| formula | symmetry | case | method | result |
|---|---|---|---|---|
| PrCuGe2 | Cmcm | (131) surface, ending in Cu over Ge | DFT (r2SCAN) | Δz of surface Cu (positive away from the slab center) -0.39 angstrom |
| CaPtIn2 (100) surface | Cmcm, no. 63 | outermost layer CaPtIn2, subsurface CaPtIn2 | DFT (r2SCAN) | Δz of surface Ca (positive away from the slab center) -0.12 angstrom; Δz of surface Pt (positive away from the slab center) -0.17 angstrom; Δz of surface In (positive away from the slab center) 0.07 angstrom |
| low-temperature phase MnBi (10-10) surface | - | outermost layer Bi, subsurface 2 Mn | DFT (r2SCAN) | Δz of surface Bi (positive away from the slab center) -0.01 angstrom |
| B2 ScRh (110) surface | - | outermost layer ScRh, subsurface ScRh | DFT (r2SCAN) | Δz of surface Rh (positive away from the slab center) -0.17 angstrom; Δz of surface Sc (positive away from the slab center) 0.05 angstrom |
| Fe2MnGa (111) surface | P4/mmm, no. 123 | outermost layer Fe2MnGa, subsurface Fe2MnGa | DFT (r2SCAN) | Δz of surface Mn (positive away from the slab center) 0.11 angstrom; Δz of surface Fe (positive away from the slab center) -0.11 angstrom; Δz of surface Ga (positive away from the slab center) 0.16 angstrom |
| B11 TiAu (001) surface | - | outermost layer Au, subsurface Ti | DFT (r2SCAN) | Δz of surface Au (positive away from the slab center) 0.04 angstrom |
| chalcopyrite CuGaSe2 (102) surface | - | outermost layer CuGaSe2, subsurface CuGaSe2 | DFT (r2SCAN) | Δz of surface Cu (positive away from the slab center) -0.51 angstrom |
| Bi3O2S3 (116) surface | I4/mmm, no. 139 | outermost layer Bi2S, subsurface Bi | r²SCAN+rVV10 | Δz of surface S (positive away from the slab center) -0.04 angstrom |
| Co3Al2Si (103) surface | P4/mmm, no. 123 | outermost layer Co3Al2Si, subsurface Co3Al2Si | DFT (r2SCAN) | Δz of surface Al (positive away from the slab center) 0.06 angstrom; Δz of surface Si (positive away from the slab center) -0.05 angstrom |
| Ag2AlF6 (010) surface | P21/c, no. 14 | outermost layer a half-occupied layer of F, subsurface F, F, Ag, Al, Ag, F, F, 2 F and F | DFT (r2SCAN) | Δz of surface F (positive away from the slab center) -0.21 angstrom |
| YCo3B2 (0001) surface | P6/mmm, no. 191 | outermost layer a half-occupied layer of Co, subsurface YB2 | DFT (r2SCAN) | Δz of surface Co (positive away from the slab center) -0.44 angstrom |
| hexagonal Ti5Si3 (10-11) surface | - | outermost layer a half-occupied layer of Ti, subsurface Si | DFT (r2SCAN) | Δz of surface Ti (positive away from the slab center) -0.27 angstrom |
| SrBON (001) surface | P21/c, no. 14 | outermost layer O, subsurface O and Sr2B2N | DFT (r2SCAN) | Δz of surface O (positive away from the slab center) -0.26 angstrom |
| CHKN2 | P212121 | (001) surface, ending in H over CNH | r²SCAN+rVV10 | Δz of surface H (positive away from the slab center) 0.68 angstrom |
| tetragonal TiSnO3 (110) surface | - | outermost layer a half-occupied layer of O, subsurface TiSnO | DFT (r2SCAN) | Δz of surface O (positive away from the slab center) -0.12 angstrom |
| double perovskite Sr2LuIrO6 (10-1) surface | - | outermost layer O, subsurface O and O | DFT (r2SCAN) | Δz of surface O (positive away from the slab center) -0.36 angstrom |
| Hg2ZnSe3 (010) surface | Cc, no. 9 | outermost layer Se, subsurface HgZnSe | r²SCAN+rVV10 | Δz of surface Se (positive away from the slab center) 0.17 angstrom |
| B2 LuCd (110) surface | - | outermost layer LuCd, subsurface LuCd | DFT (r2SCAN) | Δz of surface Lu (positive away from the slab center) -0.01 angstrom; Δz of surface Cd (positive away from the slab center) 0.02 angstrom |
| NiAs-type PtSb | P63/mmc | (10-10) surface, ending in Sb over 2 Pt | DFT (r2SCAN) | Δz of surface Sb (positive away from the slab center) -0.16 angstrom |
| Sr6YGa(BO3)6 (11-20) surface | R-3, no. 148 | outermost layer SrO, subsurface Sr | DFT (r2SCAN) | Δz of surface Sr (positive away from the slab center) -0.21 angstrom; Δz of surface O (positive away from the slab center) 0.00 angstrom |
| Tl5Se2I (001) surface | I4/mcm, no. 140 | outermost layer a half-occupied layer of I, subsurface 2 Tl | r²SCAN+rVV10 | Δz of surface I (positive away from the slab center) -0.08 angstrom |
| cubic BaF2 (110) surface | - | outermost layer BaF2, subsurface BaF2 | DFT (r2SCAN) | Δz of surface Ba (positive away from the slab center) -0.14 angstrom; Δz of surface F (positive away from the slab center) -0.07 angstrom |
| Cu3Au-type Mg3In (111) surface | - | outermost layer Mg3In, subsurface Mg3In | DFT (r2SCAN) | Δz of surface Mg (positive away from the slab center) 0.02 angstrom; Δz of surface In (positive away from the slab center) 0.01 angstrom |
| Pt4B | R-3m | (10-11) surface, ending in 2 Pt over B | DFT (r2SCAN) | Δz of surface Pt (positive away from the slab center) -0.25 angstrom |
| Cr2C (010) surface | Pnnm, no. 58 | outermost layer Cr, subsurface C | DFT (r2SCAN) | Δz of surface Cr (positive away from the slab center) -0.11 angstrom |
| infinite-layer CaCuO2 (001) surface | - | outermost layer a half-occupied layer of CuO2, subsurface Ca | DFT (r2SCAN) | Δz of surface Cu (positive away from the slab center) -0.02 angstrom; Δz of surface O (positive away from the slab center) -0.33 angstrom |
| La2O2(CN2) | P-3m1 | (10-10) surface, ending in half a plane of CN2 over LaO | DFT (r2SCAN) | Δz of surface C (positive away from the slab center) -0.28 angstrom |
| NaCl-type NpP (111) surface | - | outermost layer a half-occupied layer of P, subsurface Np | DFT (r2SCAN) | Δz of surface P (positive away from the slab center) -0.30 angstrom |
| MgSiP2 | Pna21 | (110) surface, ending in MgP over Mg | DFT (r2SCAN) | Δz of surface P (positive away from the slab center) 0.22 angstrom; Δz of surface Mg (positive away from the slab center) -0.25 angstrom |
| Fe2MoAl (100) surface | Fm-3m, no. 225 | outermost layer a half-occupied layer of Fe, subsurface MoAl | DFT (r2SCAN) | Δz of surface Fe (positive away from the slab center) -0.07 angstrom |
| Hf3TiO8 | P-1 | (10-2) surface, ending in 5 O over Hf2O | DFT (r2SCAN) | Δz of surface O (positive away from the slab center) -0.09 angstrom |
| Sc2BC2 (001) surface | I4/mmm, no. 139 | outermost layer Sc, subsurface C | DFT (r2SCAN) | Δz of surface Sc (positive away from the slab center) -0.03 angstrom |